Relaxed structures from a DFT study of Ta on Si's site at the Si core of the basal 90° Shockley partial in SiC (P63mc)

They can include metastable forms and reference structures, such as a clean host or a free molecule. Learned potentials proposed many of the starting structures, and made any amorphous part.

The defect in the dipole's cell (C448Si447Ta, net moment 1 μB), relaxed in r2SCAN:
896
Lattice="19.5304 -20.1947 -1.4829 17.7455 20.1947 1.5496 0 0 12.3107" pbc="T T T"
C 7.013 -2.978 -0.084
Si 5.336 -2.249 -0.103
C 19.108 -17.968 -0.028
Si 20.902 -17.342 -0.031
C 15.693 -15.425 -0.007
C 20.986 -15.449 -0.008
Si 17.464 -14.802 -0.004
Si 22.777 -14.824 -0.003
C 17.502 -12.908 0.016
C 22.816 -12.919 0.022
Si 15.739 -12.278 0.018
Si 21.042 -12.285 0.021
Si 26.388 -12.31 0.045
C 10.434 -10.418 0.026
C 15.74 -10.398 0.035
C 21.053 -10.39 0.039
Si 13.969 -9.781 0.035
Si 19.273 -9.76 0.041
Si 24.618 -9.743 0.048
C 8.651 -7.953 0.005
Si 10.426 -7.358 0.038
C 31.813 -5.315 0.032
Si 6.938 -4.85 -0.033
Si 28.179 -4.563 0.04
C 33.741 -2.811 0.001
C 28.17 -2.594 0.014
Si 31.969 -2.145 -0.008
C 26.398 -10.393 0.051
C 13.943 -7.902 0.052
C 19.25 -7.864 0.059
C 24.615 -7.828 0.061
C 29.97 -7.821 0.052
Si 15.699 -7.26 0.06
Si 21.022 -7.23 0.063
Si 26.398 -7.171 0.062
C 10.414 -5.508 0.062
C 15.644 -5.376 0.083
C 20.966 -5.339 0.081
C 26.383 -5.253 0.074
Si 12.142 -4.819 0.084
Si 17.393 -4.729 0.086
Si 22.737 -4.691 0.086
C 12.084 -2.934 0.131
C 17.274 -2.836 0.108
C 22.615 -2.8 0.108
Si 15.481 -2.22 0.12
Si 20.79 -2.188 0.106
Si 26.216 -2.065 0.112
C 15.25 -0.335 0.147
C 20.563 -0.305 0.121
Si 18.763 0.318 0.118
Si 10.322 -2.406 0.156
C 25.813 -0.222 0.238
Si 13.425 0.278 0.195
Si 24.036 0.361 0.159
C 9.897 -0.573 0.451
C 8.31 -0.557 1.1
C 4.439 -2.873 1.448
Si 7.893 -2.388 1.441
C 2.935 -0.314 1.415
C 29.642 -0.191 1.374
Si 4.761 0.298 1.366
C 4.94 2.187 1.431
Si 6.778 2.772 1.438
Si 18.246 -17.332 1.514
C 23.659 -15.469 1.532
C 18.332 -15.44 1.532
Si 14.835 -14.78 1.535
Si 20.111 -14.811 1.534
Si 7.773 -7.349 1.536
C 7.782 -5.494 1.521
C 31.004 -2.758 1.542
Si 2.715 -2.206 1.451
Si 34.67 -2.181 1.534
Si 29.21 -2.037 1.521
C 34.889 -0.29 1.505
Si 36.686 0.336 1.509
Si 31.417 0.383 1.463
C 31.592 2.274 1.515
Si 33.361 2.88 1.523
Si 28.167 3.009 1.535
C 6.82 4.679 1.494
C 28.181 4.865 1.549
Si 29.951 5.444 1.548
Si 10.423 10.444 1.544
C 15.797 12.31 1.532
C 21.101 12.284 1.534
Si 17.578 12.936 1.528
Si 22.875 12.89 1.535
Si 12.237 12.98 1.53
C 17.644 14.826 1.508
C 22.91 14.765 1.511
Si 14.096 15.49 1.507
Si 19.433 15.459 1.502
C 19.557 17.353 1.471
Si 17.812 18.001 1.475
C 14.861 -12.895 1.553
C 20.153 -12.912 1.556
C 25.489 -12.943 1.576
Si 13.096 -12.277 1.555
Si 18.385 -12.283 1.558
Si 23.712 -12.292 1.567
C 13.094 -10.408 1.569
C 18.39 -10.394 1.576
C 23.725 -10.387 1.582
Si 11.323 -9.81 1.565
Si 16.616 -9.766 1.577
Si 21.942 -9.753 1.582
Si 27.288 -9.741 1.593
C 11.305 -7.947 1.577
C 16.589 -7.876 1.596
C 21.927 -7.85 1.599
C 27.295 -7.815 1.598
Si 13.058 -7.299 1.592
Si 18.353 -7.243 1.601
Si 23.706 -7.206 1.603
Si 29.077 -7.162 1.59
C 13.02 -5.425 1.618
C 18.294 -5.356 1.621
C 23.664 -5.31 1.619
C 29.092 -5.231 1.58
Si 9.546 -4.916 1.601
Si 14.754 -4.753 1.627
Si 20.053 -4.714 1.624
Si 30.923 -4.654 1.568
Si 25.444 -4.64 1.621
C 19.93 -2.822 1.644
C 25.346 -2.746 1.649
Si 18.124 -2.203 1.647
C 10.508 2.086 1.647
C 15.933 2.2 1.645
C 21.245 2.226 1.634
C 26.43 2.385 1.624
Si 12.301 2.769 1.645
Si 17.697 2.831 1.633
Si 22.988 2.868 1.631
C 12.234 4.673 1.602
C 17.61 4.723 1.607
C 22.92 4.758 1.603
Si 8.626 5.291 1.56
Si 14.015 5.33 1.601
Si 19.376 5.355 1.602
Si 24.668 5.422 1.592
C 8.635 7.222 1.554
C 13.986 7.239 1.577
C 19.333 7.252 1.581
C 24.643 7.298 1.577
C 29.957 7.317 1.564
Si 12.198 7.866 1.569
Si 17.552 7.875 1.577
Si 22.872 7.888 1.577
Si 28.184 7.915 1.566
C 12.199 9.78 1.551
C 17.542 9.768 1.557
C 22.857 9.765 1.562
Si 15.765 10.409 1.551
Si 21.091 10.397 1.556
Si 26.406 10.377 1.566
C 9.558 -3.086 1.666
C 14.65 -2.86 1.657
Si 12.868 -2.26 1.679
Si 23.483 -2.154 1.65
C 17.912 -0.318 1.66
C 23.199 -0.28 1.688
Si 16.102 0.306 1.676
Si 21.41 0.332 1.662
C 12.575 -0.377 1.761
Si 26.633 0.527 1.813
Si 10.705 0.187 1.89
Si 7.494 0.211 2.747
C 5.622 -0.357 2.876
Si 28.819 0.538 2.883
C 19.108 -17.968 3.05
Si 20.903 -17.343 3.046
Si 6.939 -4.848 3.044
C 7.013 -2.977 2.993
Si 5.336 -2.247 2.974
C 32.251 -0.262 3.012
Si 2.075 0.326 2.963
Si 34.04 0.349 3.041
C 7.685 2.108 2.967
C 2.244 2.216 2.985
Si 4.056 2.83 2.978
Si 5.93 5.336 3.034
C 14.976 14.842 3.048
C 20.29 14.812 3.044
Si 22.071 15.428 3.04
Si 16.774 15.471 3.042
C 16.899 17.365 3.019
C 15.693 -15.425 3.071
C 20.986 -15.449 3.069
Si 17.464 -14.802 3.074
Si 22.777 -14.824 3.075
C 17.502 -12.908 3.093
C 22.816 -12.919 3.1
Si 15.739 -12.278 3.095
Si 21.042 -12.285 3.099
Si 26.388 -12.31 3.123
C 10.439 -10.419 3.1
C 15.739 -10.398 3.112
C 21.053 -10.39 3.117
C 26.398 -10.393 3.128
Si 13.967 -9.782 3.112
Si 19.273 -9.76 3.119
Si 24.618 -9.743 3.125
C 8.653 -7.953 3.081
C 13.943 -7.902 3.13
C 19.25 -7.864 3.137
C 24.615 -7.828 3.139
C 29.971 -7.821 3.13
Si 10.428 -7.357 3.114
Si 15.698 -7.26 3.138
Si 21.022 -7.23 3.141
Si 26.398 -7.171 3.14
C 10.415 -5.508 3.139
C 31.814 -5.316 3.109
Si 28.179 -4.563 3.117
C 33.741 -2.811 3.079
C 28.17 -2.594 3.091
Si 31.969 -2.145 3.07
C 34.211 2.24 3.06
C 29.011 2.395 3.057
Si 9.543 2.695 3.138
Si 30.767 2.937 3.059
C 9.527 4.629 3.117
C 14.931 4.709 3.145
C 20.274 4.731 3.142
C 25.546 4.827 3.132
C 30.816 4.815 3.082
Si 11.317 5.298 3.131
Si 16.704 5.348 3.14
Si 22.031 5.373 3.138
Si 27.304 5.457 3.097
C 11.308 7.222 3.11
C 16.664 7.249 3.116
C 21.993 7.265 3.119
C 27.297 7.323 3.104
Si 9.527 7.87 3.094
Si 14.876 7.872 3.112
Si 20.218 7.874 3.11
Si 25.525 7.905 3.111
C 9.534 9.792 3.083
C 14.871 9.772 3.09
C 20.201 9.763 3.081
C 25.517 9.77 3.105
Si 13.094 10.42 3.086
Si 18.429 10.405 3.085
Si 23.748 10.385 3.091
C 13.123 12.33 3.071
C 18.456 12.3 3.07
C 23.742 12.259 3.078
Si 14.913 12.949 3.066
Si 20.23 12.927 3.061
C 15.644 -5.376 3.161
C 20.966 -5.339 3.159
C 26.383 -5.253 3.151
Si 12.143 -4.819 3.161
Si 17.392 -4.729 3.164
Si 22.737 -4.691 3.163
C 12.084 -2.934 3.208
C 17.274 -2.836 3.186
C 22.615 -2.8 3.186
Si 10.323 -2.406 3.233
Si 15.481 -2.22 3.198
Si 20.79 -2.188 3.184
Si 26.216 -2.065 3.19
C 15.25 -0.335 3.225
C 20.563 -0.305 3.199
Si 18.763 0.318 3.196
Si 24.036 0.361 3.236
C 13.241 2.171 3.196
C 18.6 2.213 3.175
C 23.863 2.257 3.173
Si 15.015 2.815 3.179
Si 20.356 2.842 3.168
Si 25.573 2.957 3.161
C 25.813 -0.223 3.315
Si 13.425 0.278 3.272
C 9.897 -0.572 3.528
C 8.311 -0.555 4.177
Si 4.761 0.298 4.444
C 4.44 -2.87 4.525
Si 7.894 -2.386 4.518
Si 2.715 -2.206 4.529
C 2.935 -0.314 4.493
C 29.643 -0.19 4.452
Si 31.417 0.384 4.541
C 4.94 2.187 4.508
Si 6.778 2.772 4.516
C 19.557 17.357 4.547
C 18.012 19.895 4.529
Si 18.246 -17.332 4.591
C 23.659 -15.469 4.61
C 18.332 -15.44 4.609
Si 14.835 -14.78 4.613
Si 20.111 -14.811 4.612
C 14.861 -12.895 4.631
C 20.153 -12.912 4.634
Si 13.096 -12.277 4.633
Si 18.384 -12.283 4.635
Si 23.712 -12.292 4.645
C 13.093 -10.408 4.648
Si 11.321 -9.81 4.644
Si 7.782 -7.346 4.613
C 7.784 -5.492 4.598
Si 30.923 -4.654 4.646
C 31.004 -2.758 4.619
Si 34.671 -2.181 4.612
Si 29.21 -2.037 4.599
C 34.889 -0.29 4.583
Si 36.686 0.337 4.587
C 31.592 2.274 4.592
Si 33.361 2.88 4.601
Si 28.168 3.009 4.612
C 6.82 4.679 4.572
C 28.181 4.864 4.626
Si 8.626 5.291 4.638
Si 29.951 5.444 4.625
C 8.635 7.222 4.632
C 19.328 7.24 4.646
C 29.959 7.317 4.641
Si 12.199 7.867 4.647
Si 17.547 7.872 4.649
Si 22.874 7.886 4.65
Si 28.187 7.914 4.642
C 12.202 9.78 4.628
C 17.528 9.768 4.62
C 22.859 9.766 4.636
Si 10.424 10.444 4.621
Si 15.756 10.41 4.622
Si 21.093 10.401 4.586
Si 26.417 10.377 4.635
C 15.795 12.311 4.608
C 21.1 12.287 4.606
Si 17.573 12.939 4.598
Si 22.877 12.894 4.607
Si 12.238 12.98 4.608
C 17.644 14.828 4.584
C 22.91 14.766 4.589
Si 14.097 15.49 4.585
Si 19.43 15.468 4.571
Si 17.81 18.003 4.552
C 25.489 -12.943 4.654
C 18.39 -10.394 4.653
C 23.725 -10.387 4.66
Si 16.616 -9.766 4.655
Si 21.942 -9.753 4.66
Si 27.289 -9.741 4.671
C 11.305 -7.947 4.655
C 16.589 -7.876 4.674
C 21.927 -7.85 4.677
C 27.295 -7.815 4.676
Si 13.058 -7.299 4.67
Si 18.353 -7.243 4.678
Si 23.706 -7.206 4.68
Si 29.077 -7.162 4.668
C 13.02 -5.425 4.696
C 18.294 -5.356 4.699
C 23.664 -5.31 4.697
C 29.093 -5.231 4.657
Si 9.549 -4.915 4.678
Si 14.754 -4.753 4.704
Si 20.053 -4.714 4.702
Si 25.444 -4.64 4.699
C 9.559 -3.085 4.743
C 14.65 -2.86 4.735
C 19.93 -2.822 4.721
C 25.346 -2.746 4.727
Si 18.124 -2.203 4.725
Si 23.483 -2.154 4.728
C 17.911 -0.318 4.737
Si 21.41 0.332 4.74
C 10.508 2.086 4.725
C 15.932 2.2 4.723
C 21.244 2.227 4.712
C 26.431 2.384 4.701
Si 12.301 2.77 4.723
Si 17.696 2.83 4.711
Si 22.988 2.866 4.708
C 12.234 4.673 4.68
C 17.608 4.721 4.683
C 22.921 4.757 4.68
Si 14.016 5.331 4.678
Si 19.373 5.346 4.673
Si 24.669 5.42 4.669
C 13.988 7.24 4.655
C 24.644 7.297 4.655
Si 12.868 -2.26 4.757
C 12.575 -0.377 4.839
C 23.199 -0.28 4.766
Si 16.101 0.306 4.754
Si 26.633 0.526 4.89
Si 10.705 0.187 4.968
Si 7.494 0.211 5.825
C 5.622 -0.356 5.954
Si 2.075 0.326 6.041
Si 28.819 0.538 5.961
C 7.686 2.108 6.045
C 19.108 -17.968 6.127
Si 20.903 -17.343 6.124
C 15.693 -15.425 6.149
C 20.986 -15.449 6.147
Si 6.948 -4.84 6.122
C 7.016 -2.972 6.071
Si 5.337 -2.246 6.052
Si 31.969 -2.145 6.147
C 32.251 -0.262 6.089
Si 34.04 0.349 6.119
C 2.244 2.216 6.063
C 34.211 2.24 6.138
C 29.011 2.395 6.135
Si 4.057 2.83 6.056
Si 30.767 2.937 6.137
Si 5.93 5.336 6.112
C 20.144 9.725 6.067
Si 18.39 10.409 6.147
Si 23.783 10.389 6.147
C 13.125 12.33 6.149
C 18.453 12.303 6.144
Si 14.913 12.949 6.144
Si 20.215 12.955 6.111
C 14.977 14.842 6.127
C 20.286 14.827 6.115
Si 22.074 15.434 6.115
Si 16.775 15.471 6.12
C 16.9 17.365 6.097
Si 17.464 -14.802 6.152
Si 22.777 -14.824 6.153
C 17.502 -12.908 6.171
C 22.816 -12.919 6.178
Si 15.739 -12.278 6.173
Si 21.042 -12.285 6.177
Si 26.388 -12.31 6.2
C 10.437 -10.42 6.181
C 15.739 -10.398 6.19
C 21.053 -10.39 6.195
C 26.398 -10.393 6.206
Si 13.967 -9.782 6.19
Si 19.273 -9.76 6.196
Si 24.618 -9.743 6.203
C 8.652 -7.953 6.161
C 13.942 -7.902 6.207
C 19.25 -7.864 6.214
C 24.615 -7.828 6.216
C 29.971 -7.821 6.207
Si 10.428 -7.357 6.193
Si 15.698 -7.26 6.215
Si 21.022 -7.23 6.218
Si 26.398 -7.171 6.218
C 10.414 -5.508 6.217
C 15.644 -5.376 6.239
C 20.966 -5.339 6.237
C 26.383 -5.253 6.229
C 31.814 -5.316 6.187
Si 12.143 -4.819 6.239
Si 17.392 -4.729 6.242
Si 22.737 -4.691 6.241
Si 28.179 -4.563 6.195
C 33.741 -2.811 6.156
C 28.17 -2.594 6.169
Si 9.544 2.695 6.216
Si 20.355 2.842 6.247
Si 25.574 2.954 6.238
C 9.527 4.629 6.195
C 14.932 4.71 6.223
C 20.272 4.734 6.221
C 25.549 4.823 6.207
C 30.816 4.814 6.16
Si 11.318 5.299 6.209
Si 16.705 5.348 6.218
Si 22.033 5.365 6.214
Si 27.307 5.455 6.174
C 11.308 7.222 6.187
C 16.668 7.251 6.196
C 21.996 7.262 6.195
C 27.301 7.321 6.181
Si 20.209 7.832 6.176
Si 9.528 7.87 6.172
Si 14.878 7.872 6.191
Si 25.532 7.901 6.186
C 9.535 9.792 6.161
C 14.876 9.773 6.17
C 25.536 9.768 6.174
Si 13.096 10.42 6.165
C 23.747 12.262 6.154
C 12.084 -2.934 6.286
C 17.274 -2.836 6.263
C 22.615 -2.799 6.264
Si 10.323 -2.405 6.311
Si 15.481 -2.22 6.276
Si 20.79 -2.188 6.262
Si 26.216 -2.065 6.267
C 15.25 -0.335 6.303
C 20.563 -0.305 6.277
Si 18.763 0.318 6.274
Si 24.036 0.36 6.314
C 13.242 2.171 6.274
C 18.6 2.213 6.253
C 23.863 2.256 6.251
Si 15.016 2.816 6.257
C 25.813 -0.222 6.393
Si 13.425 0.278 6.35
C 9.897 -0.572 6.606
C 8.311 -0.555 7.256
C 29.643 -0.191 7.53
Si 4.761 0.298 7.522
C 4.44 -2.87 7.604
Si 7.894 -2.385 7.598
Si 2.715 -2.206 7.609
C 2.935 -0.314 7.571
Si 31.418 0.383 7.619
C 4.94 2.187 7.586
Si 6.778 2.772 7.594
C 6.821 4.679 7.649
C 19.558 17.355 7.627
Si 17.811 18.002 7.63
C 18.012 19.894 7.607
Si 18.246 -17.332 7.669
C 23.659 -15.469 7.687
C 18.332 -15.44 7.687
Si 14.835 -14.78 7.691
Si 20.111 -14.811 7.69
C 14.861 -12.895 7.709
C 20.153 -12.912 7.711
C 25.489 -12.943 7.732
Si 13.096 -12.277 7.711
Si 18.384 -12.283 7.713
Si 23.712 -12.292 7.722
C 13.093 -10.408 7.726
C 18.39 -10.394 7.731
C 23.725 -10.387 7.738
Si 11.321 -9.81 7.724
Si 16.616 -9.766 7.733
Si 21.942 -9.753 7.738
Si 27.289 -9.741 7.748
C 11.305 -7.947 7.733
Si 7.782 -7.346 7.696
Si 13.058 -7.299 7.748
Si 29.077 -7.162 7.745
C 7.784 -5.492 7.677
C 29.093 -5.231 7.735
Si 30.923 -4.654 7.723
C 31.004 -2.758 7.697
Si 34.671 -2.181 7.689
Si 29.21 -2.037 7.676
C 34.889 -0.29 7.661
Si 36.686 0.337 7.665
C 31.592 2.274 7.67
Si 33.361 2.88 7.679
Si 28.168 3.008 7.691
C 28.181 4.864 7.705
Si 8.626 5.291 7.715
Si 24.676 5.408 7.748
Si 29.951 5.444 7.703
C 8.635 7.222 7.71
C 13.989 7.24 7.733
C 19.335 7.253 7.737
C 24.66 7.282 7.733
C 29.958 7.317 7.719
Si 22.893 7.842 7.733
Si 12.199 7.867 7.724
Si 17.55 7.874 7.732
Si 28.187 7.913 7.722
C 22.98 9.725 7.717
C 12.202 9.78 7.706
C 17.544 9.772 7.712
Si 10.424 10.444 7.699
Si 15.761 10.41 7.707
Ta 21.084 10.392 7.715
Si 26.413 10.377 7.721
C 15.797 12.31 7.687
C 21.102 12.396 7.685
Si 17.575 12.939 7.684
Si 22.913 12.92 7.689
Si 12.238 12.98 7.686
C 17.646 14.826 7.663
C 22.919 14.782 7.667
Si 14.097 15.49 7.663
Si 19.431 15.464 7.657
C 16.589 -7.876 7.751
C 21.927 -7.85 7.754
C 27.295 -7.815 7.754
Si 18.353 -7.243 7.756
Si 23.706 -7.206 7.758
C 13.02 -5.425 7.774
C 18.294 -5.356 7.776
C 23.664 -5.31 7.775
Si 9.549 -4.915 7.758
Si 14.754 -4.753 7.782
Si 20.053 -4.714 7.78
Si 25.444 -4.64 7.777
C 9.559 -3.085 7.821
C 14.65 -2.86 7.813
C 19.93 -2.822 7.799
C 25.346 -2.745 7.805
Si 12.868 -2.26 7.835
Si 18.124 -2.203 7.803
Si 23.483 -2.154 7.806
C 17.912 -0.317 7.815
C 23.199 -0.28 7.843
Si 16.102 0.306 7.832
Si 21.41 0.332 7.818
C 10.508 2.086 7.803
C 15.933 2.201 7.801
C 21.244 2.228 7.79
C 26.43 2.385 7.779
Si 12.301 2.77 7.8
Si 17.697 2.831 7.789
Si 22.989 2.865 7.786
C 12.235 4.673 7.758
C 17.61 4.724 7.762
C 22.922 4.757 7.759
Si 14.017 5.331 7.756
Si 19.375 5.35 7.757
C 12.575 -0.377 7.916
Si 10.705 0.187 8.046
Si 26.633 0.526 7.968
Si 7.494 0.212 8.903
C 5.622 -0.356 9.032
Si 28.819 0.538 9.039
C 7.013 -2.977 9.149
Si 5.336 -2.247 9.131
Si 2.075 0.326 9.119
C 7.686 2.108 9.123
C 2.244 2.216 9.141
Si 4.057 2.83 9.133
C 19.108 -17.968 9.205
Si 20.902 -17.342 9.202
C 15.693 -15.425 9.226
C 20.986 -15.449 9.225
Si 17.464 -14.802 9.229
Si 22.777 -14.824 9.23
C 17.502 -12.908 9.249
C 8.653 -7.953 9.24
Si 6.939 -4.849 9.201
C 33.741 -2.811 9.234
C 28.17 -2.594 9.247
Si 31.969 -2.145 9.225
C 32.251 -0.262 9.167
Si 34.04 0.349 9.197
C 34.211 2.24 9.215
C 29.011 2.395 9.213
Si 30.767 2.937 9.215
C 30.816 4.814 9.238
Si 5.93 5.336 9.19
Si 9.528 7.87 9.249
C 9.535 9.792 9.238
C 14.876 9.773 9.25
Si 13.096 10.42 9.243
C 13.125 12.33 9.227
C 18.453 12.302 9.23
C 23.746 12.261 9.236
Si 14.913 12.949 9.224
C 14.977 14.842 9.204
C 20.287 14.826 9.208
Si 22.074 15.434 9.2
Si 16.775 15.471 9.2
C 16.9 17.365 9.175
C 22.816 -12.919 9.255
Si 15.739 -12.278 9.251
Si 21.042 -12.285 9.254
Si 26.388 -12.31 9.278
C 10.439 -10.419 9.261
C 15.739 -10.398 9.268
C 21.053 -10.39 9.272
C 26.398 -10.393 9.283
Si 13.967 -9.782 9.268
Si 19.273 -9.76 9.274
Si 24.618 -9.743 9.28
C 13.943 -7.902 9.285
C 19.25 -7.864 9.292
C 24.615 -7.828 9.294
C 29.971 -7.821 9.285
Si 10.428 -7.357 9.272
Si 15.698 -7.26 9.293
Si 21.022 -7.23 9.296
Si 26.398 -7.171 9.295
C 10.414 -5.508 9.295
C 15.644 -5.376 9.316
C 20.966 -5.339 9.314
C 26.383 -5.253 9.307
C 31.814 -5.316 9.265
Si 12.142 -4.819 9.317
Si 17.392 -4.729 9.319
Si 22.737 -4.691 9.319
Si 28.179 -4.563 9.273
C 17.274 -2.836 9.341
C 22.615 -2.799 9.342
Si 20.79 -2.188 9.339
Si 26.216 -2.065 9.345
C 18.6 2.213 9.331
C 23.863 2.256 9.33
Si 9.544 2.695 9.293
Si 15.016 2.816 9.335
Si 20.355 2.842 9.325
Si 25.574 2.954 9.318
C 9.527 4.629 9.273
C 14.932 4.71 9.301
C 20.272 4.734 9.302
C 25.549 4.823 9.29
Si 11.318 5.299 9.287
Si 16.705 5.348 9.297
Si 22.033 5.365 9.298
Si 27.307 5.455 9.253
C 11.308 7.222 9.265
C 16.668 7.251 9.275
C 21.995 7.261 9.277
C 27.301 7.321 9.26
Si 20.207 7.832 9.293
Si 14.878 7.872 9.269
Si 25.532 7.901 9.272
C 25.536 9.767 9.27
Si 18.39 10.407 9.271
Si 23.783 10.388 9.282
Si 20.214 12.953 9.257
C 12.084 -2.934 9.364
Si 10.322 -2.406 9.389
Si 15.481 -2.22 9.353
C 15.25 -0.335 9.38
C 20.563 -0.305 9.354
Si 13.425 0.278 9.428
Si 18.763 0.318 9.351
Si 24.036 0.36 9.392
C 13.242 2.171 9.352
C 20.141 9.72 9.365
C 25.813 -0.222 9.471
C 9.897 -0.573 9.684
C 8.31 -0.557 10.333
C 2.935 -0.314 10.648
C 29.643 -0.191 10.607
Si 4.761 0.298 10.6
Si 18.246 -17.332 10.747
C 4.439 -2.873 10.681
Si 7.893 -2.388 10.675
Si 2.715 -2.206 10.687
C 34.889 -0.29 10.739
Si 36.686 0.336 10.743
Si 31.417 0.383 10.696
C 4.94 2.187 10.664
C 31.592 2.274 10.748
Si 6.778 2.772 10.671
C 6.82 4.679 10.727
C 17.644 14.828 10.743
C 22.91 14.765 10.745
Si 14.097 15.49 10.741
Si 19.43 15.467 10.743
C 19.557 17.357 10.707
Si 17.81 18.002 10.709
C 18.012 19.895 10.685
C 23.659 -15.469 10.765
C 18.332 -15.44 10.765
Si 14.835 -14.78 10.769
Si 20.111 -14.811 10.767
C 14.861 -12.895 10.787
C 20.153 -12.912 10.789
C 25.489 -12.942 10.809
Si 13.096 -12.277 10.789
Si 18.385 -12.283 10.791
Si 23.712 -12.292 10.8
C 13.094 -10.408 10.804
C 18.39 -10.394 10.809
C 23.725 -10.387 10.815
Si 11.322 -9.81 10.802
Si 16.616 -9.766 10.81
Si 21.942 -9.753 10.815
Si 27.288 -9.741 10.826
C 11.305 -7.947 10.811
C 16.589 -7.876 10.829
C 21.927 -7.85 10.832
C 27.295 -7.815 10.831
Si 7.773 -7.349 10.772
Si 13.058 -7.299 10.826
Si 18.353 -7.243 10.834
Si 23.706 -7.206 10.836
Si 29.077 -7.162 10.823
C 7.781 -5.494 10.754
C 29.092 -5.231 10.813
Si 9.546 -4.916 10.835
Si 30.923 -4.654 10.801
C 31.004 -2.758 10.775
Si 34.67 -2.181 10.767
Si 29.21 -2.037 10.754
Si 33.361 2.88 10.756
Si 28.168 3.009 10.769
C 12.234 4.673 10.835
C 17.608 4.72 10.841
C 22.921 4.757 10.838
C 28.182 4.864 10.783
Si 8.626 5.291 10.793
Si 14.017 5.331 10.834
Si 19.373 5.346 10.842
Si 24.669 5.42 10.826
Si 29.951 5.444 10.781
C 8.635 7.222 10.787
C 13.988 7.24 10.81
C 19.327 7.238 10.828
C 24.644 7.297 10.81
C 29.959 7.317 10.798
Si 12.199 7.867 10.802
Si 17.547 7.872 10.815
Si 22.874 7.885 10.815
Si 28.187 7.914 10.801
C 12.202 9.78 10.784
C 17.527 9.767 10.805
C 22.859 9.766 10.798
Si 10.424 10.444 10.777
Si 15.756 10.409 10.792
Si 21.092 10.398 10.836
Si 26.416 10.377 10.808
C 15.795 12.31 10.766
C 21.1 12.285 10.771
Si 17.574 12.939 10.769
Si 22.877 12.893 10.773
Si 12.238 12.98 10.764
C 13.02 -5.425 10.852
C 18.294 -5.356 10.854
C 23.664 -5.31 10.852
Si 14.754 -4.753 10.86
Si 20.053 -4.714 10.857
Si 25.444 -4.64 10.854
C 9.558 -3.087 10.899
C 14.65 -2.86 10.89
C 19.93 -2.822 10.877
C 25.346 -2.746 10.882
Si 12.868 -2.26 10.912
Si 18.124 -2.203 10.88
Si 23.483 -2.154 10.883
C 17.911 -0.318 10.893
C 23.199 -0.28 10.921
Si 16.101 0.306 10.909
Si 21.41 0.332 10.895
C 10.508 2.086 10.88
C 15.932 2.2 10.878
C 21.244 2.227 10.868
C 26.431 2.384 10.858
Si 12.301 2.77 10.878
Si 17.696 2.829 10.867
Si 22.988 2.866 10.865
C 12.575 -0.377 10.994
Si 26.633 0.526 11.047
Si 10.705 0.187 11.123
Si 7.493 0.21 11.981
C 5.622 -0.357 12.109
Si 28.819 0.538 12.117
C 32.251 -0.262 12.245
Si 2.075 0.326 12.196
C 7.685 2.107 12.201
C 2.244 2.216 12.218
Si 4.056 2.83 12.211
Si 34.04 0.35 12.274
C 34.211 2.24 12.293
C 29.011 2.395 12.29
Si 30.767 2.937 12.293
C 30.816 4.814 12.316
Si 5.93 5.336 12.267
Si 27.304 5.457 12.33
C 11.308 7.222 12.342
C 27.297 7.323 12.337
Si 9.527 7.87 12.327
Si 14.876 7.872 12.348
Si 25.525 7.905 12.347
C 9.534 9.792 12.316
C 14.871 9.772 12.33
C 20.201 9.762 12.349
C 25.516 9.77 12.34
Si 13.094 10.42 12.322
Si 18.429 10.404 12.332
Si 23.748 10.384 12.338
C 13.124 12.33 12.305
C 18.456 12.3 12.305
C 23.742 12.258 12.313
Si 14.913 12.949 12.302
Si 20.23 12.926 12.309
C 14.976 14.842 12.283
C 20.29 14.811 12.28
Si 22.072 15.428 12.276
Si 16.774 15.471 12.278
C 16.899 17.365 12.253
C 13.241 2.17 12.43
C 18.6 2.213 12.409
C 23.863 2.257 12.407
Si 9.543 2.695 12.371
Si 15.015 2.815 12.413
Si 20.356 2.842 12.404
Si 25.573 2.957 12.395
C 9.527 4.629 12.35
C 14.931 4.709 12.379
C 20.274 4.731 12.38
C 25.546 4.827 12.365
Si 11.317 5.298 12.364
Si 16.704 5.347 12.375
Si 22.031 5.372 12.373
C 16.664 7.248 12.354
C 21.993 7.265 12.353
Si 20.217 7.873 12.356
C 18.013 19.894 13.762
